Simulation summary

Compound  Case  Functional  Remark  Log10 of the equilibrium fractional coverage by the intact molecule, ignoring reactions (250 °C)
methylated amorphous SiO2 (a model of SiOCH), with 2.8 Si-CH3 and 1.4 OH per nm²  Co(CO)3(NO) adsorbed on a full inhibitor layer of (dimethylamino)trimethylsilane (bound by SiMe3(NMe2) + H* → SiC3H9* + C2H7N; 0.7 per nm²), 1.45 nm² cell, gas at 10 Pa  transition-state theory on ωB97M-V//r2SCAN+rVV10  not checked against measurements; its electronic state is in doubt; one patch of a glass that a learned potential made; the slab may have a lower form; with estimated vibrations  -8.0